Calculated properties

According to r²SCAN, an O atom (bonded to 4 Zn; 3.97 Å from the defect) at interstitial H (charge +1; as a hydroxyl; nearest metals Zn at 2.4 Å, Zn at 2.4 Å, Zn at 2.5 Å, Zn at 2.7 Å and In at 2.7 Å) in amorphous In-Ga-Zn oxide (In:Ga:Zn = 1:1:4) (remark: not checked against measurements; a learned potential made the glass; without the cell's charged background, about 0.2 eV higher per unit of positive charge; with the core hole its sign may differ) has an initial-state contribution to the O 1s binding energy shift from the average over O atoms in the defect-free film of 0.60 eV and an O 1s binding energy shift in the initial-state approximation, relative to the same atom without the defect of 0.39 eV. According to r²SCAN, an O atom (bonded to 1 Ga and 2 Zn; 2.47 Å from the defect) at an O vacancy holding one H (charge -1; as H on metal; the missing O was bonded to 2 Ga and 2 Zn; nearest metals Ga at 1.1 Å, Ga at 1.7 Å, Zn at 2.3 Å, Zn at 2.4 Å and Zn at 3.5 Å) in amorphous Ga-Zn oxide (Ga:Zn = 1:1) (remark: not checked against measurements; a learned potential made the glass; metals trap two of the electrons; without the cell's charged background, about 0.2 eV higher per unit of positive charge; with the core hole its sign may differ) has an initial-state contribution to the O 1s binding energy shift from the average over O atoms in the defect-free film of -0.27 eV and an O 1s binding energy shift in the initial-state approximation, relative to the same atom without the defect of -0.26 eV. At the r²SCAN level, an O atom (bonded to 4 In; 2.87 Å from the defect) at an O vacancy (charge +2; the missing O was bonded to 4 In; nearest metals In at 2.2 Å, In at 2.6 Å, In at 2.7 Å, In at 2.8 Å and In at 3.6 Å) in glassy In2O3 (remark: not checked against measurements; a learned potential made the glass; includes a lasting rearrangement of the glass; without the cell's charged background, about 0.2 eV higher per unit of positive charge; with the core hole its sign may differ) shows an initial-state contribution to the O 1s binding energy shift from the average over O atoms in the defect-free film of 0.17 eV and an O 1s binding energy shift in the initial-state approximation, relative to the same atom without the defect of 0.12 eV. At the r²SCAN level, an O atom (bonded to 3 In; 3.14 Å from the defect) at an O vacancy (charge +2; the missing O was bonded to 3 In and 1 Ga; nearest metals In at 2.4 Å, In at 2.5 Å, Ga at 2.7 Å, In at 2.7 Å and Ga at 3.2 Å) in a-InGaO (In:Ga = 1:1) (remark: not checked against measurements; a learned potential made the glass; the structure isn't a minimum in HSE06; without the cell's charged background, about 0.2 eV higher per unit of positive charge; with the core hole its sign may differ) shows an initial-state contribution to the O 1s binding energy shift from the average over O atoms in the defect-free film of -0.38 eV and an O 1s binding energy shift in the initial-state approximation, relative to the same atom without the defect of 0.27 eV. At the r²SCAN level, an O atom (bonded to 2 In and 1 Ga; 3.13 Å from the defect) at an O vacancy holding two H (charge +2; as one H on metal and a hydroxyl; the missing O was bonded to 3 Ga; nearest metals Ga at 2.0 Å, Ga at 2.1 Å, Ga at 2.3 Å, Ga at 2.8 Å and Ga at 3.1 Å) in a-InGaO (In:Ga = 1:2) (remark: not checked against measurements; a learned potential made the glass; without the cell's charged background, about 0.2 eV higher per unit of positive charge; with the core hole its sign may differ) shows an initial-state contribution to the O 1s binding energy shift from the average over O atoms in the defect-free film of -0.07 eV and an O 1s binding energy shift in the initial-state approximation, relative to the same atom without the defect of 0.06 eV. According to r²SCAN, an O atom (bonded to 2 Ga and 1 Zn; 3.79 Å from the defect) at an O vacancy with one H 4.0 Å away (charge +1; as H on metal; the missing O was bonded to 3 Ga; the metals nearest to the vacant site are Ga at 1.7 Å, Ga at 2.1 Å, Ga at 2.4 Å, Ga at 3.0 Å and Ga at 3.4 Å) in a-GaZnO (Ga:Zn = 5:1) (remark: not checked against measurements; a learned potential made the glass; includes a lasting rearrangement of the glass; without the cell's charged background, about 0.2 eV higher per unit of positive charge; with the core hole its sign may differ) has an initial-state contribution to the O 1s binding energy shift from the average over O atoms in the defect-free film of -0.41 eV and an O 1s binding energy shift in the initial-state approximation, relative to the same atom without the defect of -0.26 eV. According to r²SCAN, an O atom (bonded to 4 In; to 4 In and 1 Zn without the defect; 3.73 Å from the defect) at interstitial H (charge +1; as a hydroxyl; nearest metals In at 2.6 Å, In at 2.7 Å, In at 2.8 Å, In at 2.9 Å and In at 3.0 Å) in a-InZnO (In:Zn = 2:1) (remark: not checked against measurements; a learned potential made the glass; without the cell's charged background, about 0.2 eV higher per unit of positive charge; with the core hole its sign may differ) has an initial-state contribution to the O 1s binding energy shift from the average over O atoms in the defect-free film of 0.02 eV and an O 1s binding energy shift in the initial-state approximation, relative to the same atom without the defect of 0.12 eV. At the r²SCAN level, an O atom (neighbours In at 2.10 Å (which has 5 O), In at 2.18 Å (5 O), In at 2.35 Å (5 O), In at 2.38 Å (5 O); 2.6 Å from the defect) at an O vacancy holding two H (charge 0; as two H on metals; the missing O was bonded to 4 In; nearest metals In at 2.2 Å, In at 2.2 Å, In at 2.2 Å, In at 2.4 Å and In at 3.7 Å) in a-InGaO (In:Ga = 3:1) (remark: not checked against measurements; a learned potential made the glass; with the core hole its sign may differ) shows an initial-state contribution to the O 1s binding energy shift from the average over O atoms in the defect-free film of 0.13 eV and an O 1s binding energy shift in the initial-state approximation, relative to the same atom without the defect of -0.30 eV. According to r²SCAN, an O atom (bonded to 1 In and 2 Ga; 3.34 Å from the defect) at interstitial H (charge -1; as a hydroxyl; nearest metals Zn at 2.4 Å, Ga at 2.4 Å, Ga at 2.4 Å, Ga at 2.5 Å and Ga at 2.7 Å) in amorphous mixed oxide of indium, gallium and zinc in the atomic proportions 1:4:1 (remark: not checked against measurements; a learned potential made the glass; metals trap two of the electrons, and in HSE06 such forms are almost never as stable as charge +1; includes a lasting rearrangement of the glass; without the cell's charged background, about 0.2 eV higher per unit of positive charge; with the core hole its sign may differ) has an initial-state contribution to the O 1s binding energy shift from the average over O atoms in the defect-free film of -0.13 eV and an O 1s binding energy shift in the initial-state approximation, relative to the same atom without the defect of -0.25 eV. According to r²SCAN, an O atom (bonded to 4 In; 2.35 Å from the defect) at interstitial H (charge -1; as a hydroxyl; nearest metals In at 2.4 Å, In at 2.5 Å, In at 2.7 Å, In at 2.9 Å and Ga at 3.2 Å) in amorphous mixed oxide of indium, gallium and zinc in the atomic proportions 10:1:1 (remark: not checked against measurements; a learned potential made the glass; it may ionize in a larger cell; metals trap two of the electrons, and in HSE06 such forms are almost never as stable as charge +1; includes a lasting rearrangement of the glass; without the cell's charged background, about 0.2 eV higher per unit of positive charge; with the core hole its sign may differ) has an initial-state contribution to the O 1s binding energy shift from the average over O atoms in the defect-free film of 0.21 eV and an O 1s binding energy shift in the initial-state approximation, relative to the same atom without the defect of -0.41 eV. At the r²SCAN level, an O atom (bonded to 1 In and 3 Zn; 3.80 Å from the defect) at an O vacancy (charge 0; the missing O was bonded to 2 In and 1 Zn; nearest metals In at 2.0 Å, In at 2.1 Å, Zn at 2.6 Å, Zn at 2.8 Å and Zn at 3.4 Å) in a-InZnO (In:Zn = 1:3) (remark: not checked against measurements; a learned potential made the glass; it may ionize in a larger cell; with the core hole its sign may differ) shows an initial-state contribution to the O 1s binding energy shift from the average over O atoms in the defect-free film of 0.12 eV and an O 1s binding energy shift in the initial-state approximation, relative to the same atom without the defect of -0.10 eV. At the r²SCAN level, an O atom (bonded to 1 In, 1 Ga and 1 Zn; 3.43 Å from the defect) at an O vacancy (charge +2; the missing O was bonded to 1 In, 1 Ga and 1 Zn; nearest metals Zn at 1.8 Å, In at 2.3 Å, Ga at 2.5 Å, Ga at 3.5 Å and In at 4.0 Å) in amorphous InGaZnO4 with a low mass density of 5.24 g cm⁻³ (remark: not checked against measurements; a learned potential made the glass; includes a lasting rearrangement of the glass; without the cell's charged background, about 0.2 eV higher per unit of positive charge; with the core hole its sign may differ) shows an initial-state contribution to the O 1s binding energy shift from the average over O atoms in the defect-free film of 0.36 eV and an O 1s binding energy shift in the initial-state approximation, relative to the same atom without the defect of 0.63 eV. According to r²SCAN, an O atom (bonded to 4 Zn; 2.50 Å from the defect) at interstitial H (charge +1; as a hydroxyl; nearest metals Zn at 2.2 Å, Zn at 2.4 Å, Zn at 2.4 Å, Zn at 2.7 Å and In at 2.7 Å) in a-InZnO (In:Zn = 1:5) (remark: not checked against measurements; a learned potential made the glass; includes a lasting rearrangement of the glass; without the cell's charged background, about 0.2 eV higher per unit of positive charge; with the core hole its sign may differ) has an initial-state contribution to the O 1s binding energy shift from the average over O atoms in the defect-free film of 0.48 eV and an O 1s binding energy shift in the initial-state approximation, relative to the same atom without the defect of 0.22 eV. According to r²SCAN, an O atom (bonded to 3 Ga; 2.53 Å from the defect) at an O vacancy holding one H (charge -1; as H on metal; the missing O was bonded to 3 Ga; nearest metals Ga at 1.6 Å, Ga at 1.9 Å, Ga at 2.1 Å, Ga at 3.2 Å and Ga at 3.4 Å) in glassy Ga2O3 (remark: not checked against measurements; a learned potential made the glass; metals trap two of the electrons; without the cell's charged background, about 0.2 eV higher per unit of positive charge; with the core hole its sign may differ) has an initial-state contribution to the O 1s binding energy shift from the average over O atoms in the defect-free film of 0.23 eV and an O 1s binding energy shift in the initial-state approximation, relative to the same atom without the defect of -0.04 eV. According to r²SCAN, an O atom (bonded to 4 Zn; 3.95 Å from the defect) at an O vacancy holding one H (charge -1; as H on metal; the missing O was bonded to 1 Ga and 3 Zn; nearest metals Ga at 1.6 Å, Zn at 1.7 Å, Zn at 2.1 Å, Zn at 2.2 Å and Zn at 3.0 Å) in a-GaZnO (Ga:Zn = 1:5) (remark: not checked against measurements; a learned potential made the glass; it may ionize in a larger cell; metals trap two of the electrons, and in HSE06 such forms are almost never as stable as charge +1; without the cell's charged background, about 0.2 eV higher per unit of positive charge; with the core hole its sign may differ) has an initial-state contribution to the O 1s binding energy shift from the average over O atoms in the defect-free film of 0.01 eV and an O 1s binding energy shift in the initial-state approximation, relative to the same atom without the defect of -0.10 eV. At the r²SCAN level, an O atom (bonded to 1 In and 3 Zn; 2.74 Å from the defect) at interstitial H (charge -1; as H on metal; nearest metals Zn at 1.6 Å, Zn at 1.9 Å, In at 2.2 Å, Zn at 3.0 Å and In at 3.4 Å) in a-InZnO (In:Zn = 1:2) (remark: not checked against measurements; a learned potential made the glass; usually not the lowest form at this charge; without the cell's charged background, about 0.2 eV higher per unit of positive charge; with the core hole its sign may differ) shows an initial-state contribution to the O 1s binding energy shift from the average over O atoms in the defect-free film of 0.03 eV and an O 1s binding energy shift in the initial-state approximation, relative to the same atom without the defect of -0.09 eV.